First-principles data

Hg6MgSe5Te2 (R3m), -1.6% isotropic strain within the (0001) plane
functional: PBEsol
volume per atom: 30 Å^3/atom

RuIrMoW (Pmmm)
functional: PBEsol
bulk modulus B0: 335 GPa